Simulation summary

wurtzite AlN, N_i-B_Al, charge +2, Cs symmetry, local vibrational mode: the highest of 5, shared by the defect's N and B; RPBE at r2SCAN's lattice; ν_harm: 1328 cm⁻¹
α-cristobalite SiO2(101) with 4.9 single silanols per nm², band of the symmetric Hf-O stretch of O bonded to C and Hf (mixed with the O-C stretch of CH3 bonded to O; one mode per cell) at the reacting site after the step O-Hf(OMe)3* + H2O → O-Hf(OH)(OMe)2* + MeOH (earlier: Hf(OMe)4 monomer binds at O-H and loses OMe as MeOH), 1.6 nm² cell; r2SCAN+rVV10 (remark: such values missed their lab check in r2SCAN+rVV10; the product may have lower forms; less sure, as it couples to atoms that were held); ν̃_harm: 507 cm⁻¹; harmonic wavenumber ν̃ of the deuterated analogue (D instead of H): 477 cm⁻¹
Ru(0001) with no preadsorbed species, band of the Co-C stretch of C bonded to Co, O and three Ru (one mode per cell) at the reacting site after the step CoCp(CO)2 → Co(C5H5)(CO)* + CO*, cell area 1.0 nm²; rev-vdW-DF2 (remark: such values missed their lab check in r2SCAN+rVV10; the product may have lower forms); ν̃_harm: 548 cm⁻¹
NH2/H-terminated GaN(10-10) (one NH2 on each surface Ga, one H on each surface N), band of the bend of NH bonded to three Ga (2 modes per cell) at the reacting site after the step N-H* + SiMe3(NMe2) → N-SiMe3* + HNMe2, cell area 1.0 nm²; rev-vdW-DF2 (remark: the product may have lower forms); intensity-weighted centroid of the harmonic frequencies: 946 cm⁻¹
Si3N4 (amorphous, surface NH2: 4.3 nm⁻², surface NH: 4.3 nm⁻²), band of the symmetric C-H stretch of CH3 bonded to Si (3 modes per cell) at the reacting site after the step N-H* + SiMe3(NMe2) → N-SiMe3* + HNMe2, cell area 1.2 nm²; PBEsol (remark: such values missed their lab check in r2SCAN+rVV10; one small patch, and a learned potential made the glass; the product may have lower forms); intensity-weighted centroid of the harmonic frequencies: 2930 cm⁻¹
hydroxylated m-HfO2(001) (7.6 μ-OH per nm²), band of the O-H stretch of hydrogen-bonded OH bonded to two Hf (one mode per cell) at the reacting site before the step O-H* + O-MoO2Cl* → (O)2MoO2* + HCl (earlier: MoO2Cl2 binds at O-H and loses Cl as HCl), cell area 1.1 nm²; r2SCAN+rVV10 (remark: such values missed their lab check in r2SCAN+rVV10); ν̃_harm: 3028 cm⁻¹; harmonic wavenumber ν̃ of the deuterated analogue (D instead of H): 2208 cm⁻¹
Si(100)-(2×1) with 0.5 ML NH2 and 0.5 ML H (one of each on every dimer, NH2 all on one side of the row), band of the twist of NH2 bonded to Hf and Si (one mode per cell) at the reacting site after the step N-H* + Hf(NEtMe)4 → N-Hf(NEtMe)3* + HNEtMe, cell area 1.2 nm²; r2SCAN+rVV10 (remark: the product may have lower forms); ν̃_harm: 940 cm⁻¹; harmonic wavenumber ν̃ of the deuterated analogue (D instead of H): 692 cm⁻¹